With HSE06, we obtain for CuAu-ordered CuAlSe2 an energy relative to competing phases of 15 meV/atom.

Calculations on VCuSi2 (P4/nmm) with r2SCAN yield an energy relative to competing phases of 31 meV/atom.

Calculations on Cs3InSn4 (Pmn2_1) with r2SCAN yield an energy relative to competing phases of 38 meV/atom.

Calculations on (AsBr2Cl2)(BrCl2) (Cmm2) with r2SCAN+D4 yield an energy relative to competing phases of 77 meV/atom.

With r2SCAN+U, we obtain for La2CuFeO6 (R-3) an energy relative to competing phases of -6 meV/atom.

With r2SCAN+U, we obtain for CrTi2O6 (C2/m) an energy relative to competing phases of 45 meV/atom.

With r2SCAN, we obtain for Hf2ZrO6 (Pmn21) an energy relative to competing phases of 39 meV/atom and a cohesion energy of 7.68 eV per atom.

Calculations on Fe2OCl2 (Fddd) with r2SCAN+U yield an energy relative to competing phases of 15 meV/atom.